Computed values

## Ag₂UF₈ (I4/mmm, tetragonal)
DFT-HSE06 results
computed band gap: 2.93 eV

## PdCu₂Sn₄ (R3̄m, rhombohedral)
PET-OMat-S (machine-learned potential) results
volume: 21.0 Å³/atom

## BaCaSbH (P6₃mc, hexagonal)
DFT-r2SCAN results
remark: doubtful
mean electron effective mass: 1.00 m_e

## BTe₃O₃F₁₅ (P6₃/m, hexagonal)
TPSSh results
computed band gap: 5.80 eV

## Ga₇P₂AsSb₄ (R3m, rhombohedral)
MS-PBEl results
remark: doubtful: it includes the strain energy of another functional's geometry
formation energy: -0.17 eV/atom

## Sc₄AgNi₂Cd (R3̄m, rhombohedral), fixed Sc₄AgNi₂Zn cell
DFT-PBEsol results
computed band gap: 0.00 eV

## Bi₂TaAsO₈ (P2/c, monoclinic)
LC-ωPBE results
computed smallest direct gap: 9.989 eV

## FeCo4Cu3 (Pmmm), +3% biaxial strain in the (100) plane
EAM (force field) results
energy relative to the unstrained cell: 5.805 meV/atom
mean in-plane stress, positive in tension: 2.280 GPa

## GeSi₅C₅Sn (Pmm2, orthorhombic)
DFT-r2SCAN results
density of states within about 0.4 eV of the Fermi level: 0.115 states/eV per atom

## TiNbGe2Si2 (F222)
DFT-r2SCAN results
formation energy: -0.42 eV/atom

## A15 V₃Al, biaxial ε_∥ = +0.5%, (001) plane
SevenNet-l3i5 (machine-learned potential) results
energy relative to the unstrained cell: -7.265 meV/atom
mean in-plane stress, positive in tension: -4.559 GPa

## PbNS3 (R-3)
r2SCAN+rVV10 results
volume: 20.4 Å³/atom